First-principles data

amorphous 4:1:1 indium-gallium-zinc oxide, In atom (bonded to 6 O at 2.06 to 2.43 Å) (the higher in coupling of 2 such), melt-quench model no. 3, without defects / r2SCAN with semicore states (remark: such values missed their lab check, which had only other elements; a learned potential made the glass) / C_Q(¹¹⁵In): 338 MHz
amorphous In-Ga-Zn oxide (In:Ga:Zn = 2:1:1), In atom (bonded to 5 O; to 6 O without the defect; 2.39 Å from the defect) at an O vacancy (charge 0; the missing O was bonded to 4 In; nearest metals In at 1.7 Å, In at 1.9 Å, In at 2.4 Å, In at 2.7 Å and In at 3.6 Å) / LAK on r2SCAN geometries (remark: such values missed their lab check, which had only other elements; a learned potential made the glass; the sign means little, as η is near 1) / C_Q(¹¹⁵In): 318 MHz
amorphous 3:1:1 indium-gallium-zinc oxide, In atom (bonded to 6 O at 2.12 to 2.45 Å), melt-quench model no. 2, without defects / r2SCAN with semicore states (remark: such values missed their lab check, which had only other elements; a learned potential made the glass; the sign means little, as η is near 1) / C_Q(¹¹⁵In): -199 MHz
amorphous InGaZnO4 (cooled at 270 K/ps), In atom (bonded to 5 O; to 6 O without the defect; 2.39 Å from the defect) at an O vacancy (charge 0; the missing O was bonded to 2 In and 2 Zn; nearest metals Zn at 1.5 Å, Zn at 1.9 Å, In at 1.9 Å, In at 2.4 Å and Ga at 3.5 Å) / HSE06 on r2SCAN geometries (remark: such values missed their lab check, which had only other elements; a learned potential made the glass) / C_Q(¹¹⁵In): 298 MHz
amorphous indium gallium oxide with an atomic In:Ga ratio of 3:1, In atom (with a share of the trapped electrons; neighbours O at 2.10, 2.17, 2.20 and 2.47 Å; nearest metal In at 2.86 Å; 2.66 Å from the defect) at interstitial H (charge -1; as a hydroxyl; nearest metals Ga at 2.4 Å, Ga at 2.5 Å, In at 2.7 Å, Ga at 2.8 Å and In at 3.0 Å) / r2SCAN (remark: such values missed their lab check, which had only other elements; a learned potential made the glass; it may ionize in a larger cell; metals trap two of the electrons, and in HSE06 such forms are almost never as stable as charge +1; includes a lasting rearrangement of the glass) / C_Q(¹¹⁵In): -233 MHz / η (EFG): 0.41
amorphous indium zinc oxide with an atomic In:Zn ratio of 2:1, In atom (bonded to 5 O at 2.04 to 2.18 Å), melt-quench model no. 1, without defects / r2SCAN (remark: such values missed their lab check, which had only other elements; a learned potential made the glass) / C_Q(¹¹⁵In): 275 MHz / η (EFG): 0.54
amorphous 10:1:1 indium-gallium-zinc oxide, In atom (bonded to 5 O; 2.73 Å from the defect) at an O vacancy holding one H (charge +1; as H on metal; the missing O was bonded to 4 In; nearest metals In at 2.0 Å, In at 2.3 Å, In at 2.6 Å, In at 2.7 Å and Ga at 3.4 Å) / LAK on r2SCAN geometries (remark: such values missed their lab check, which had only other elements; a learned potential made the glass) / C_Q(¹¹⁵In): 361 MHz
amorphous 2:1:2 indium-gallium-zinc oxide, In atom (bonded to 6 O; to 5 O without the defect; 3.49 Å from the defect) at an O vacancy (charge 0; the missing O was bonded to 2 Ga and 1 Zn; nearest metals Ga at 1.4 Å, Ga at 1.7 Å, Zn at 2.0 Å, Zn at 3.0 Å and In at 3.2 Å) / LAK on r2SCAN geometries (remark: such values missed their lab check, which had only other elements; a learned potential made the glass) / C_Q(¹¹⁵In): -143 MHz
amorphous indium gallium oxide with an atomic In:Ga ratio of 1:1, In atom (bonded to 6 O at 2.02 to 2.61 Å), melt-quench model no. 3, without defects / r2SCAN with semicore states (remark: such values missed their lab check, which had only other elements; a learned potential made the glass) / C_Q(¹¹⁵In): -333 MHz
amorphous 1:1:4 indium-gallium-zinc oxide, In atom (bonded to 5 O; 3.93 Å from the defect) at interstitial H (charge -1; as H on metal; nearest metals Ga at 1.5 Å, Ga at 2.3 Å, Zn at 2.5 Å, Zn at 3.0 Å and Ga at 3.1 Å) / HSE06 on r2SCAN geometries (remark: such values missed their lab check, which had only other elements; a learned potential made the glass; usually not the lowest form at this charge) / C_Q(¹¹⁵In): 63 MHz
amorphous indium zinc oxide with an atomic In:Zn ratio of 1:1, In atom (bonded to 6 O; 3.88 Å from the defect) at interstitial H (charge -1; as H on metal; nearest metals In at 2.0 Å, In at 2.0 Å, Zn at 2.8 Å, In at 2.9 Å and In at 3.8 Å) / LAK on r2SCAN geometries (remark: such values missed their lab check, which had only other elements; a learned potential made the glass; usually not the lowest form at this charge) / C_Q(¹¹⁵In): -176 MHz
glassy In2O3, In atom (bonded to 5 O; 2.82 Å from the defect) at an O vacancy holding one H (charge -1; as H on metal; the missing O was bonded to 3 In; nearest metals In at 1.4 Å, In at 1.9 Å, In at 2.3 Å, In at 3.1 Å and In at 3.8 Å) / LAK on r2SCAN geometries (remark: such values missed their lab check, which had only other elements; a learned potential made the glass; metals trap two of the electrons, and in HSE06 such forms are almost never as stable as charge +1) / C_Q(¹¹⁵In): 255 MHz
amorphous 4:2:3 indium-gallium-zinc oxide, In atom (bonded to 5 O; to 6 O without the defect; 2.40 Å from the defect) at an O vacancy (charge 0; the missing O was bonded to 2 In and 2 Ga; nearest metals Ga at 1.5 Å, Ga at 1.9 Å, In at 2.4 Å, In at 2.5 Å and Zn at 3.5 Å) / LAK on r2SCAN geometries (remark: such values missed their lab check, which had only other elements; a learned potential made the glass; it may ionize in a larger cell) / C_Q(¹¹⁵In): -143 MHz
amorphous 1:1:2 indium-gallium-zinc oxide, In atom (bonded to 6 O at 2.06 to 2.30 Å), melt-quench model no. 1, without defects / r2SCAN (remark: such values missed their lab check, which had only other elements; a learned potential made the glass; the sign means little, as η is near 1) / C_Q(¹¹⁵In): 183 MHz / η (EFG): 0.96
amorphous indium zinc oxide with an atomic In:Zn ratio of 5:1, In atom (bonded to 6 O; 3.58 Å from the defect) at an O vacancy (charge 0; the missing O was bonded to 3 In and 1 Zn; nearest metals In at 1.8 Å, Zn at 2.4 Å, In at 2.6 Å, In at 2.7 Å and In at 3.0 Å) / HSE06 on r2SCAN geometries (remark: such values missed their lab check, which had only other elements; a learned potential made the glass; it may ionize in a larger cell) / C_Q(¹¹⁵In): -193 MHz
amorphous In-Ga-Zn oxide (In:Ga:Zn = 3:1:2), In atom (bonded to 5 O at 2.09 to 2.23 Å), defect-free, quenched sample 1 / r2SCAN (remark: such values missed their lab check, which had only other elements; a learned potential made the glass) / C_Q(¹¹⁵In): 272 MHz / η (EFG): 0.22
amorphous 2:2:1 indium-gallium-zinc oxide, In atom (neighbours O at 2.12, 2.16, 2.21, 2.41, 2.50 and 2.55 Å; H at 1.92 Å; nearest metal Ga at 2.97 Å; 1.92 Å from the defect) at interstitial H (charge -1; as H on metal; nearest metals In at 1.9 Å, In at 2.0 Å, Ga at 2.8 Å, Ga at 3.0 Å and In at 3.3 Å) / LAK on r2SCAN geometries (remark: such values missed their lab check, which had only other elements; a learned potential made the glass; usually not the lowest form at this charge) / C_Q(¹¹⁵In): 304 MHz / η (EFG): 0.10
amorphous 5:1:3 indium-gallium-zinc oxide, In atom (bonded to 5 O; to 6 O without the defect; 3.23 Å from the defect) at an O vacancy holding two H (charge 0; as two H on metals; the missing O was bonded to 3 In and 1 Ga; nearest metals Ga at 1.9 Å, In at 2.3 Å, In at 2.3 Å, In at 2.4 Å and In at 3.5 Å) / HSE06 on r2SCAN geometries (remark: such values missed their lab check, which had only other elements; a learned potential made the glass) / C_Q(¹¹⁵In): -176 MHz
amorphous 5:1:6 indium-gallium-zinc oxide, In atom (bonded to 5 O and 1 H; to 6 O without the defect; 2.09 Å from the defect) at an O vacancy holding two H (charge +2; as one H on metal and a hydroxyl; the missing O was bonded to 3 In; nearest metals In at 2.0 Å, In at 2.3 Å, In at 2.6 Å, In at 2.9 Å and In at 3.3 Å) / LAK on r2SCAN geometries (remark: such values missed their lab check, which had only other elements; a learned potential made the glass) / C_Q(¹¹⁵In): -298 MHz
amorphous indium zinc oxide with an atomic In:Zn ratio of 1:2, In atom (bonded to 5 O and 1 H; to 6 O without the defect; 1.94 Å from the defect) at interstitial H (charge -1; as H on metal; nearest metals In at 1.9 Å, In at 1.9 Å, In at 3.1 Å, Zn at 3.1 Å and Zn at 3.2 Å) / r2SCAN (remark: such values missed their lab check, which had only other elements; a learned potential made the glass; usually not the lowest form at this charge) / C_Q(¹¹⁵In): -294 MHz / η (EFG): 0.49